Computed values

bixbyite indium(III) oxide [Ia-3, No. 206], nearest-neighbor $\mathrm{Ge_{In}}$–$\mathrm{N_{O}}$ pair, charge +1, spin 1/2, on the In site with 6 O at a mean 2.18 Å, about C1 symmetry, nucleus: In with 6 O at 2.12 to 2.29 Å, 4.06 Å from the atom with the most spin | DD-PBE0 on HSE06 geometries (remark: this charge is never the stable one; the isotropic part lacks core polarization) | isotropic ¹¹⁵In hyperfine coupling a: -11.5 MHz | axial ¹¹⁵In hyperfine coupling b (A∥ = a + 2b): 0.19 MHz